Computed values

In experiments on Lu (P63/mmc), a = 3.505, c = 5.549 Å (hcp, 297 K) and the density is 9.843 g/cm³. DFT-r2SCAN predicts that hexagonal close-packed lutecium has a length of lattice vector a of 3.512 Å, a length of lattice vector c of 5.459 Å, a crystal density of 9.963 g/cc, an avg. NN distance rNN of 3.400 Å and an average distance between Lu and its 12 nearest neighbours of 3.456 Å. In experiments on V2GaC (P63/mmc), a = 2.93, c = 12.84 Å (MAX phase) and the density is 6.39 g/cm³ (theoretical density from lattice parameters). DFT-r2SCAN predicts that MAX-phase V2GaC has a length of lattice vector a of 2.920 Å, a length of lattice vector c of 12.79 Å, a crystal density of 6.457 g/cc, an avg. NN distance rNN of 2.183 Å and an average distance between Ga and its 12 nearest neighbours of 2.805 Å. DFT-r2SCAN gives MgYCuP2 (space group P3m1) a length of lattice vector a of 4.022 Å, a length of lattice vector c of 6.736 Å, a crystal density of 4.200 g/cc, an avg. NN distance rNN of 2.520 Å and an average distance between P and its 7 nearest neighbours of 2.652 Å. DFT-PBEsol gives Ti2FeIr (space group Fm-3m) a length of lattice vector a of 6.028 Å, a crystal density of 10.43 g/cc, an avg. NN distance rNN of 2.610 Å and an average distance between Ir and its 8 nearest neighbours of 2.610 Å. r2SCAN+D3(BJ) gives a sheet of Ag2BrI a length of lattice vector a of 4.379 Å, an avg. NN distance rNN of 2.777 Å and a z_max − z_min of the atomic positions of 4.068 Å. r2SCAN+D3(BJ) gives Sn4S2Se5Te (space group P3m1) a length of lattice vector a of 3.812 Å, a length of lattice vector c of 24.95 Å, a crystal density of 5.613 g/cc, an avg. NN distance rNN of 2.694 Å and an average distance between Sn and its 6 nearest neighbours of 2.710 Å. Measurements on KNbO3 (orthorhombic, Amm2) find a density of 4.617 g/cm³. DFT-HSE06 predicts that rhombohedral perovskite potassium metaniobate has a length of lattice vector a of 5.671 Å, a length of lattice vector c of 6.983 Å, a crystal density of 4.611 g/cc, an avg. NN distance rNN of 2.049 Å and an average distance between Nb and its 6 nearest neighbours of 2.016 Å. r2SCAN+D3(BJ) gives ZrMoSe4 (space group Cm) a length of lattice vector a of 12.91 Å, a b-axis lattice constant of 3.473 Å, a length of lattice vector c of 6.090 Å, a crystal density of 6.213 g/cc, an avg. NN distance rNN of 2.575 Å and a lattice parameter β (conventional cell) of 100.0 degrees. DFT-r2SCAN predicts that Zn2GaAl (space group C2/m) has a length of lattice vector a of 9.307 Å, a b-axis lattice constant of 2.807 Å, a length of lattice vector c of 4.808 Å, a crystal density of 6.101 g/cc, an avg. NN distance rNN of 2.766 Å and a lattice parameter β (conventional cell) of 99.73 degrees. DFT-r2SCAN predicts that PdCu3 (space group I4/mmm) has a length of lattice vector a of 3.710 Å, a length of lattice vector c of 7.203 Å, a crystal density of 9.952 g/cc, an avg. NN distance rNN of 2.585 Å and an average distance between Pd and its 12 nearest neighbours of 2.598 Å. When CaSiO3 (Pm-3m) is measured, the density is 4.23 g/cm³ (perovskite, 298 K). DFT-HSE06 gives cubic monocalcium silicate perovskite a length of lattice vector a of 3.567 Å, a crystal density of 4.249 g/cc, an avg. NN distance rNN of 1.931 Å and an average distance between Si and its 6 nearest neighbours of 1.784 Å. DFT-r2SCAN gives MoGeO2 (space group R-3m) a length of lattice vector a of 2.805 Å, a length of lattice vector c of 20.79 Å, a crystal density of 7.053 g/cc, an avg. NN distance rNN of 2.109 Å and an average distance between Mo and its 6 nearest neighbours of 2.106 Å. When PdSn (Pnma) is measured, a = 6.13 Å (oP8, on the paper's own axes). DFT-r2SCAN gives orthorhombic PdSn a length of lattice vector a of 6.095 Å, a b-axis lattice constant of 3.935 Å, a length of lattice vector c of 6.488 Å, a crystal density of 9.610 g/cc, an avg. NN distance rNN of 2.663 Å and an average distance between Sn and its 6 nearest neighbours of 2.738 Å. In the lab, CePtSi (I41md) shows a = 4.202, c = 14.484 Å (LaPtSi type). DFT-r2SCAN gives CePtSi (space group I41md) a length of lattice vector a of 4.122 Å, a length of lattice vector c of 14.65 Å, a crystal density of 9.691 g/cc, an avg. NN distance rNN of 2.651 Å and an average distance between Pt and its 3 nearest neighbours of 2.411 Å. r2SCAN+D3(BJ) gives a 2D slab of InGaSSe2 (two monolayers stacked with a 180° twist, selenium above indium) a length of lattice vector a of 3.878 Å, an avg. NN distance rNN of 2.429 Å, a z_max − z_min of the atomic positions of 15.72 Å and an interlayer separation d (center to center) of 9.454 Å. DFT-r2SCAN gives Zr3Ta3Ir2 (space group R32) a length of lattice vector a of 7.465 Å, a length of lattice vector c of 9.088 Å, a crystal density of 13.64 g/cc, an avg. NN distance rNN of 2.698 Å and an average distance between Ir and its 12 nearest neighbours of 2.945 Å.